First-principles data

A (110) slab of orthorhombic La1 N2 O1 Ta1 (space group Fmmm, no. 69) (t<sub>film</sub> = 8.4 Å) was studied in DFT (PBEsol), where its mean NN distance equals 2.061 Å, its film thickness (nucleus to nucleus) equals 7.454 Å and its min. internuclear distance equals 1.872 Å.
Within rev-vdW-DF2, a two-dimensional structure of trigonal Ga2 Ni1 S4 (space group P-3m1, no. 164) (number of layers: 2) is found to have a mean NN distance of 2.282 Å, a geometric thickness (center to center of the outermost atoms) of 20.92 Å and an avg. interlayer spacing of 12.02 Å.
A (100) slab of monoclinic C1 Cl2 N2 Sr2 (space group C2/m, no. 12) (t<sub>film</sub> = 4.8 Å) was studied in DFT (PBEsol), where its mean NN distance equals 2.004 Å, its film thickness (nucleus to nucleus) equals 3.219 Å and its min. internuclear distance equals 1.235 Å.
A (110) slab of cubic Cd1 Na2 Pb1 (space group F-43m, no. 216) (t<sub>film</sub> = 5.3 Å) was studied in DFT (PBE), where its mean NN distance equals 3.113 Å, its film thickness (nucleus to nucleus) equals 3.357 Å and its min. internuclear distance equals 2.999 Å.
A (001) slab of monoclinic Co1 Ru1 Si2 (space group P2<sub>1</sub>, no. 4) (t<sub>film</sub> = 9.1 Å) was studied in DFT (PBEsol), where its mean NN distance equals 2.323 Å, its film thickness (nucleus to nucleus) equals 7.559 Å and its min. internuclear distance equals 2.260 Å.
Within DFT (PBE), a (010) slab of monoclinic Al2 Ga1 N4 Sc1 (space group Cm, no. 8) (t<sub>film</sub> = 8.1 Å) is found to have a mean NN distance of 1.891 Å, a film thickness (nucleus to nucleus) of 6.864 Å and a min. internuclear distance of 1.800 Å.
Within DFT (PBEsol), a (0001) slab of trigonal Au2 Cu9 Pt1 (space group P-3m1, no. 164) (t<sub>film</sub> = 12.8 Å) is found to have a mean NN distance of 2.575 Å, a film thickness (nucleus to nucleus) of 10.79 Å and a min. internuclear distance of 2.553 Å.
A (10-10) slab of hexagonal Al1 In1 O3 (space group P6<sub>3</sub>/mmc, no. 194) (t<sub>film</sub> = 5.6 Å) was studied in DFT (PBEsol), where its mean NN distance equals 1.894 Å, its film thickness (nucleus to nucleus) equals 4.648 Å and its min. internuclear distance equals 1.744 Å.
Within DFT (PBE), a (111) slab of cubic Ag3 Pd1 (space group Pm-3m, no. 221) (t<sub>film</sub> = 11.8 Å) is found to have a mean NN distance of 2.862 Å, a film thickness (nucleus to nucleus) of 9.468 Å and a min. internuclear distance of 2.826 Å.
A (11-20) slab of rhombohedral In1 O4 Sc1 Zn1 (space group R3m, no. 160) (t<sub>film</sub> = 5.1 Å) was studied in DFT (PBEsol), where its mean NN distance equals 1.959 Å, its film thickness (nucleus to nucleus) equals 3.513 Å and its min. internuclear distance equals 1.879 Å.
Within DFT (PBEsol), a (010) slab of pyrite PdSe<sub>2</sub> (t<sub>film</sub> = 6.3 Å) is found to have a mean NN distance of 2.464 Å, a film thickness (nucleus to nucleus) of 4.632 Å and a min. internuclear distance of 2.438 Å.
Within DFT (PBEsol), the (11-20) surface of Al2NP (space group R3m) (3.4 Å film) is found to have a mean NN distance of 1.927 Å, a film thickness (nucleus to nucleus) of 2.658 Å and a min. internuclear distance of 1.802 Å.
A (001) slab of cubic As1 F6 Na1 (space group Fm-3m, no. 225) (t<sub>film</sub> = 4.0 Å) was studied in DFT (PBEsol), where its mean NN distance equals 1.826 Å, its film thickness (nucleus to nucleus) equals 3.475 Å and its min. internuclear distance equals 1.737 Å.
Within DFT (PBEsol), a (111) slab of face-centered cubic Ni (t<sub>film</sub> = 4.0 Å) is found to have a mean NN distance of 2.406 Å, a film thickness (nucleus to nucleus) of 1.947 Å and a min. internuclear distance of 2.406 Å.
A (110) slab of tetragonal Al2 Ni1 Ru1 (space group P4/mmm, no. 123) (t<sub>film</sub> = 6.3 Å) was studied in DFT (PBEsol), where its mean NN distance equals 2.494 Å, its film thickness (nucleus to nucleus) equals 4.246 Å and its min. internuclear distance equals 2.419 Å.
Within DFT (PBEsol), the (11-20) surface of SrCa4S5 (space group R-3m) (4.0 Å film) is found to have a mean NN distance of 2.651 Å, a film thickness (nucleus to nucleus) of 2.041 Å and a min. internuclear distance of 2.634 Å.